DFT results

HSE06 on r2SCAN geometries run on amorphous Ga-Zn-O with Ga:Zn = 5:1, Ga atom (bonded to 4 O; 3.79 Å from the defect) at an O vacancy holding one H (charge +1; as H on metal; the missing O was bonded to 3 Ga; nearest metals Ga at 1.9 Å, Ga at 2.0 Å, Ga at 2.3 Å, Ga at 3.4 Å and Ga at 3.4 Å) (remark: such values missed their lab check; a learned potential made the glass) finished: C_Q(⁷¹Ga) = 8.4 MHz
r2SCAN ΔSCF on r2SCAN+rVV10 geometries run on Si(100)-(2×1), with one NH2 and one H on each dimer, and every NH2 on the same side of the row, Al atom (bonded to 3 C, and to N of the surface) of intact adsorbed AlMe3, coverage 0.85 per nm² (remark: not checked against measurements) finished: aluminum 2p3/2 core-electron binding energy shift (ΔCEBE) from Al bonded to 3 C in an isolated Al(CH₃)₃ molecule = -3.11 eV, ΔEIS(Al 2p3/2) relative to Al bonded to 3 C in gaseous AlMe3 = -1.50 eV, screening part of the Al 2p3/2 shift with respect to Al bonded to 3 C in gaseous trimethylaluminium = -1.61 eV
r2SCAN+rVV10//rev-vdW-DF2 run on SiH3SiH2SiH2 adsorbed on the Si-terminated (110) face of Mo3Si after preadsorption of 3.7 N(CH3)2 species per nm², 1.35 nm² cell (remark: the same calculation in rev-vdW-DF2 missed its lab check on clean surfaces; the layer rearranges into a higher form than its reference, and a lower one may exist; an adsorbate has partly split; the search may have missed a lower arrangement of the layer) finished: shift in adsorption energy vs. the clean surface (positive if weaker) = 0.31 eV
r²SCAN run on amorphous Ga-Zn-O with Ga:Zn = 1:5, Ga atom (with a share of the trapped electrons; neighbours O at 1.86, 1.87 and 1.88 Å; nearest metal Ga at 2.51 Å; 1.58 Å from the defect) at an O vacancy (charge 0; the missing O was bonded to 2 Ga and 1 Zn; nearest metals Ga at 1.6 Å, Ga at 1.8 Å, Zn at 2.5 Å, Zn at 3.0 Å and Zn at 3.4 Å) (remark: not checked against measurements; a learned potential made the glass; with the core hole its sign may differ) finished: initial-state Ga 1s core-level binding energy shift relative to the Ga average in the defect-free film = -0.04 eV, initial-state Ga 1s core-level shift (CLS) from the same atom's binding energy in the pristine structure = 0.17 eV
DD-PBE0 on HSE06 geometries run on MgO (space group Fm-3m), vanadium (V, which isn't a vacancy) on Mg's site, charge +1, spin 1, about D4h symmetry, nucleus: O with 1 V at 2.02 Å and 5 Mg at 2.13 to 2.21 Å, 2.02 Å from the atom with the most spin, mean of 4 alike (remark: the sign means little, as η is near 1) finished: eQV_zz/h at the ¹⁷O nucleus = -1.28 MHz
r²SCAN run on NbAl3 (space group I4/mmm), D022 structure, in hydrostatic tension finished: energy change ΔE from the unstrained state at 12% average linear strain = 610.4 meV atom⁻¹, energy change ΔE from the unstrained state at 14% average linear strain = 783.7 meV atom⁻¹, energy change ΔE from the unstrained state at 16% average linear strain = 965.6 meV atom⁻¹, energy change ΔE from the unstrained state at 18% average linear strain = 1153.1 meV atom⁻¹, energy change ΔE from the unstrained state at 20% average linear strain = 1343.1 meV atom⁻¹
PBEsol + dilute-defect thermodynamics run on Al6Re (space group Cmcm, No. 63), 0.2 at.% excess Re (remark: the same calculation in r2SCAN missed its lab check on diffusion in compounds; a lower path may exist) finished: apparent activation energy of a-axis diffusion by the Re interstitial mechanism at 300 °C, including defect formation and migration = 2.32 eV
ωB97M-V/SMD//B3LYP-D4 run on TS1 for aqueous H2O2 oxidation of the In-As bond in the InAs cluster In(OH)2(H2O)-AsH2, 4 further explicit waters, etchant at 1 mol/L, multistep oxidation; at this point: As-O forms, O-O breaks and 2 H transfers (remark: probably too high, as this functional overestimates saddles with a long O-O bond) finished: Wiberg bond index of the In–As bond to the leaving group = 0.83, intrinsic atomic orbital (IAO) charge on the In center = 1.34 e, leaving-arsenic IAO charge = 0.00 e
r²SCAN run on Pt2Al3 (space group P-3m1, No. 164), freestanding 0.75-nm-diameter nanowire oriented along the [10-10] direction, 20 atoms per repeat, as Al12Pt8 (remark: partly reconstructed from the ideal cut; a lower structure may have been missed) finished: mean change in bond length after relaxation, relative to the as-cut structure = 7.6 %, maximum wire width measured from nucleus to nucleus = 7.5 Å
HSE06 + transition-state theory with r2SCAN prefactors run on oxygen vacancy in amorphous In–Mg–Zn–O (In:Mg:Zn = 3:1:2), mean over sites (remark: a learned potential made the glass; not checked against measurements) finished: log10 k_hop(100 °C) in s⁻¹, minimum-Em vacancy jump, vacancy charge +2 = 2.8, log10 k_hop(250 °C) in s⁻¹, minimum-Em vacancy jump, vacancy charge +2 = 5.7, log10 k_hop(400 °C) in s⁻¹, minimum-Em vacancy jump, vacancy charge +2 = 7.4
PBEsol on HSE06 geometries run on wurtzite gallium(III) nitride (space group P6_3mc, No. 186), defect pair of a Mn atom occupying a Ga lattice site and a Cd atom occupying a Ga lattice site (Mn_Ga–Cd_Ga), charge +1, spin 1, about Cs symmetry, nucleus: Ga with 4 N at 1.93 to 2.04 Å, 3.18 Å from the atom with the most spin (remark: the isotropic part lacks core polarization) finished: ⁶⁹Ga isotropic hyperfine coupling = 24.5 MHz, ⁶⁹Ga anisotropic hyperfine parameter b (A∥ = a + 2b) = 1.82 MHz
r2SCAN+rVV10 run on (101) face of α-cristobalite (SiO2) bearing 4.9 single silanols (≡Si–OH) per square nanometre, reaction O-Zr(C5H5)(NMe2)2* + O → O-Zr(C5H5)(NMe2)(NMeCH2)* + OH (hydrogen abstraction by a radical; following O-H* + ZrCp(NMe2)3 → O-Zr(C5H5)(NMe2)2* + HNMe2; the grafted Zr is bonded to one O of the surface), 1.63 nm² cell (remark: not checked against measurements) finished: reaction energy after byproduct desorption, relative to the separated reactants = -0.72 eV
HISS + one-dimensional multiphonon theory with HSE06 coupling run on wurtzite zinc(II) oxide (space group P6_3mc, No. 186), defect pair of a Zn vacancy and a N atom occupying an O lattice site (V_Zn–N_O), net spin 2 μB at charge -1 and 1 μB at charge -2 (remark: one charge is never the lowest (negative U); such values missed their lab check badly, and real capture can be far faster) finished: electron capture cross section by direct multiphonon emission at 300 K for the defect in charge state -1 = 2.6e-18 cm²
ωB97M-V/SMD//B3LYP-D4 run on silicon nitride wet-etch step in which aqueous HF with acetic acid breaks the Si-N bond of the model cluster Si(NH2)2(OH)-NHSiH3, 3 further explicit waters, etchant at 1 mol/L, its parts already together, associative path (remark: this method missed its lab check) finished: ΔEel(TS4, H transfer) vs. separated reactants = -142.2 kJ/mol, relative electronic energy of intermediate 4 (adduct, separated reactants = 0) = -149.6 kJ/mol, electronic energy of the fifth transition state relative to the separated reactants (2 H transfers) = -119.3 kJ/mol, ΔEel(INT5, adduct) vs. separated reactants = -180.3 kJ/mol, SCF energy of TS6 relative to the separated reactants, Si-N bond rupture = -159.1 kJ/mol
r2SCAN+rVV10 on r2SCAN geometries run on molybdenum (space group Im-3m, No. 229), cleavage along a (100) plane doped with Pb at Mo sites, 2.52 Pb per nm² or 1 per 4 primitive cells of the plane, neutral cell, cut between atomic planes 1.58 Å apart (remark: the same calculation in r2SCAN missed its lab check; r2SCAN probably overstates the clean faces' magnetism) finished: change in relaxed ideal work of fracture per Pb atom (energy at the new surface minus that in the bulk, negative if embrittling) = -4.24 eV, change in relaxed work of separation ΔW_sep/W_sep,0 relative to the pure crystal = -22.8 %
LAK on r2SCAN geometries run on F-43m AlAs containing 3.4×10²⁰ cm⁻³ of C_Al defects (1.56% of Al sites), periodic array of neutral dopants, at the undoped r2SCAN lattice, no spin-orbit coupling (remark: not checked against measurements) finished: v_doped/v_undoped (conduction band velocity, supercell folding corrected, at the filling level for one electron per dopant) = 0.82, retained spectral weight (unfolded conduction band, at the level for 1 electron/dopant) = 76 %, contribution of carbon orbitals to the conduction band at the hypothetical Fermi surface for one electron per dopant = 9.2 %, conduction-band character from the original atom on the dopant site before substitution, at the one-electron-per-dopant Fermi level = 0.9 %